crystal & space group & case & method & remark & result \\
\hline
Mo(cyclo-CCHCHCHCHCH)* → Mo* + cyclo-CCHCHCHCHCH* on Mo(321) & - & - & RPBE//rev-vdW-DF2 & this method puts whole depositions too far uphill & reaction energy with each species adsorbed separately 0.39 eV \\
amorphous gallium-zinc oxide (2:1 Ga:Zn) & - & O atom (bonded to 2 Ga and 1 Zn at 1.88 to 2.13 Å), defect-free, quenched sample 1 & r2SCAN & such values missed their lab check; a learned potential made the glass & electric quadrupole coupling constant C_Q of the O-17 nucleus -3.85 MHz; η (EFG) 0.73 \\
amorphous In-Ga-Zn-O (In:Ga:Zn = 2:1:2) & - & In atom (bonded to 4 O; to 5 O without the defect; 2.22 Å from the defect) at an O vacancy (charge 0; the missing O was bonded to 1 In, 1 Ga and 1 Zn; nearest metals Ga at 1.5 Å, Zn at 1.6 Å, In at 2.2 Å, Zn at 3.3 Å and Zn at 3.4 Å) & r2SCAN & such values missed their lab check, which had only other elements; a learned potential made the glass & C_Q (e²qQ/h) of ¹¹⁵In 219 MHz; η (EFG) 0.48 \\
CH$_3$CH$_2$CH$_2$CH$_3$ adsorbate on the Si termination of hexagonal MoSi$_2$(10$\bar{1}$1) & - & - & detailed balance with unit sticking on optB88-vdW//rev-vdW-DF2 & the same calculation in rev-vdW-DF2 missed its lab check on binding energies & log10 of the desorption rate constant in s⁻¹ at 200 °C 10.4; log10 of the desorption rate constant in s⁻¹ at 300 °C 11.1; log10 of the desorption rate constant in s⁻¹ at 400 °C 11.6 \\
gas-phase dissociation MoMeCl4 → MoCl4 + CH3 & - & - & ωB97M-V//ωB97X-D3(BJ) & not checked against measurements & 0 K bond dissociation energy 0.92 eV \\
Cl substituting for Si at the Σ9 (221)[1-10] symmetric tilt grain boundary in fluorite CoSi2 & - & substituting for Si 0.2 Å from the boundary plane, one solute atom per 1.27 nm² & r2SCAN & not checked against measurements & E$_{seg}$ relative to a substitutional site in bulk CoSi$_2$ (negative if bound) -1.11 eV \\
fcc Cu(111)–B20 CoSi(001) contact & - & listed from the bottom up, matched at 14:4 surface cells, strained by up to 0.5%, each crystal's close-packed rows turned from the last one's by 8° & LDA + Landauer transport & the same calculation in r2SCAN missed its lab check on sharp joins of pure metals; an idealized interface; sensitive to the cell, as the crystal has few channels; its magnetic state is unsure & RA_↑ 44.0 fΩ m²; RA_↓ 44.0 fΩ m² \\
W(C$_2$H$_5$)* on W(110) & - & - & r2SCAN+rVV10//rev-vdW-DF2 & the same calculation in rev-vdW-DF2 missed its lab check & E$_{form}$ (ref. W(s), CH$_4$(g), H$_2$(g)) 2.01 eV \\
4H-silicon carbide & - & substitutional B on the C site neighboring the F interstitial, in its lowest form at each charge & HSE06 & not checked against measurements & (1+/2+) thermodynamic transition level above the valence band edge 0.41 eV; ∂(ε(+2/+1) − E$_{VBM}$)/∂P 2 meV/GPa; rate of change with pressure of E$_C$ − E$_T$ for the (+2/+1) level 1 meV/GPa \\
silicon dangling bond back-bonded to three silicon atoms near the interface of SiO$_2$ with Si(001) & - & 0.7 Å into the Si from interface 2, total charge +1, reaction: Si-H + H on an anion → bare Si + H2 & HSE06 + transition-state theory with a kT/h prefactor & one path at one site in one model; an end point may not be fully relaxed; the reactants have a lower arrangement; this method missed its lab check & lg(k$_f$/s⁻¹), ZPE-corrected, at 125 °C 9.6; lg(k$_f$/s⁻¹), ZPE-corrected, at 400 °C 11.2 \\
2D NbOBr$_2$ (monolayer, NbOI$_2$ prototype) & - & relaxed from a polar start & r2SCAN & not checked against measurements & lattice constant along the metal-oxygen chain axis 3.885 Å; lattice constant along the halogen-bridged axis 7.033 Å; thickness from atomic positions (z$_{max}$ − z$_{min}$) 4.20 angstrom; metal dimerization (long minus short metal-metal distance across the halogen bridges) 1.009 Å; in-plane polarization P_2D 146 pC/m; effective charge from the dipole moment per metal atom divided by its polar displacement 9.6 e \\
decomposition of chemisorbed or physisorbed AlHF$_2$ to surface-bound AlHF and F on Al/Rh-terminated RhAl(110) & - & - & harmonic transition-state theory on rev-vdW-DF2 & this method missed its lab check on barriers & base-10 logarithm of the forward reaction rate constant in s⁻¹ at 200 °C 2.4; base-10 logarithm of the forward reaction rate constant in s⁻¹ at 300 °C 4.3; base-10 logarithm of the forward reaction rate constant in s⁻¹ at 400 °C 5.7; log10 of the reaction probability per gas-surface collision at 300 °C 0.0 \\
a-InGaZnO$_4$ obtained at a quenching rate of 270 K ps⁻¹ & - & Ga atom (bonded to 4 O; 2.33 Å from the defect) at interstitial H (charge +1; as a hydroxyl; nearest metals Ga at 2.3 Å, Zn at 2.5 Å, Zn at 2.7 Å, In at 2.8 Å and In at 3.5 Å) & r2SCAN & such values missed their lab check; a learned potential made the glass; includes a lasting rearrangement of the glass & gallium-71 quadrupolar coupling C_Q 6.6 MHz; η (EFG) 0.89 \\
gas-phase dissociative ionization e⁻ + MoCpH(CO) → MoCpH⁺ + CO + 2 e⁻ & - & - & PBE0-D3(BJ)//ωB97X-D3(BJ) & not checked against measurements & thermochemical onset at 0 K 8.20 eV \\
rhenium & P6$_3$/mmc, No. 194 & (0001) extrinsic stacking fault & r2SCAN & rough & excess volume per unit fault area, ΔV/A 0.02 angstrom \\
orthorhombic antipolar Hf$_{0.5}$Zr$_{0.5}$O$_2$ (space group No. 61, Pbca) containing gadolinium on 6.25% of its cation sites and charge-balancing oxygen vacancies on 1.56% of its O sites & - & clamped to the polar phase's (111) plane at +3% biaxial strain, in its own lowest orientation, one quasi-random Hf15Zr15Gd2O63 cell & r2SCAN+rVV10 & - & mean atomic charge of Gd from Bader analysis 2.22 e; mean atomic charge of Hf from Bader analysis 2.73 e; mean atomic charge of Zr from Bader analysis 2.68 e; mean atomic charge of O from Bader analysis -1.36 e \\
Al$_7$GaN$_8$ & Cm, No. 8 & Cr interstitial, an ordered alloy & DD-RSH-CAM & a lower state may be missing; a further charge may be stable; this method missed its lab check & max. stable charge state q 3 e; lowest stable net charge 0.00 e \\
α-AlF3(01-12) at its fivefold site & - & reaction Al* + 3 F* + 3 Zn(C2H5)2(g) → Al vacancy + Al(C2H5)3(g) + 3 ZnF(C2H5)(g) at a top Al atom (originally bonded to 5 F), 1.92 nm² cell & rev-vdW-DF2//r2SCAN+rVV10 & r2SCAN+rVV10 missed its lab check on which materials etch & overall reaction energy, normalised to the number of atoms removed 6.95 eV \\
pristine Ru(0001) & - & surface Ru atom (bonded to 9 Ru, and to 2 C of the adsorbate; 0.1 Å below the adsorbate-free surface's top heavy atom; one of 3 alike) beside the adsorbed product of the step C5H5* → C5H4* + H* (earlier: Cp is adsorbed alone), coverage 0.99 per nm² & r2SCAN on r2SCAN+rVV10 geometries & the product may have lower forms & Q$_{Bader}$ of Ru (ground state) 0.14 e; Q$_{Bader}$ of Ru (final state, incl. core-hole charge) -0.19 e; spread of initial-state Ru 3d5/2 binding-energy shifts over like sites (maximum minus minimum) 0.13 eV \\
tetragonal ZrO$_2$ (P42/nmc) whose cation sites are 12.5% La and 6.25% Ge and whose O sites are 3.12% vacant for charge compensation & - & stress-free, one quasi-random Zr26La4Ge2O62 cell & r2SCAN+rVV10 & not checked against measurements; the tetragonal cell is distorted, and is tetragonal only on average & average ion-clamped dielectric constant ε$_∞$ 4.92 \\
ABC-type thermal ALD of Rh on Rh(111) (A = RhH(CO)$_4$, B = HI, C = H$_2$) & - & doses: 10 Pa for 2 s then 100 Pa for 10 s then 100 Pa for 10 s, with 5 s purges & a mean-field microkinetic model on r2SCAN+rVV10//rev-vdW-DF2 (worse than guessing on published processes) & this model missed its lab check; the model has no sink for the precursor's carbon, so any that stays limits growth; the slab's lower magnetic state isn't used; unlimited, CVD-like growth from an endless supply of gas & net Rh GPC at 300 °C 73000 atoms/nm²; net Rh GPC at 400 °C 140000 atoms/nm² \\
H-terminated Si(111) with one H per top-layer Si atom & - & etch step (*Si)SiF3 → *SiF + SiF2(g) (SiF2 leaving), 1.15 nm² cell & r2SCAN+rVV10 & - & interatomic Si-F distance in the activated complex (bond made by the reaction) 1.86 angstrom; interatomic Si-F distance in the activated complex (bond cleaved by the reaction) 1.85 angstrom; Si···Si separation in the transition state, a bond that is broken 2.60 angstrom; lower bound for the TS imaginary mode (magnitude) 152 cm^-1 \\
CH$_3$O adspecies on the Si termination of Mo$_5$Si$_3$(110) & - & - & rev-vdW-DF2 & this method missed its lab check & formation energy w.r.t. CH$_4$(g) + H$_2$O(g) + H$_2$(g) -0.10 eV \\
O$_2$ interstitial in amorphous In-Zn oxide with a cation ratio of In:Zn = 1:1 & - & at a site beside a void where it rests at charge 0 as a triplet O2 molecule, with O bonded to no metal, and O bonded to no metal & HISS & a learned potential made the glass; not checked against measurements, and a related check on crystals missed; one site in one model & correlation energy U including structural relaxation 0.58 eV \\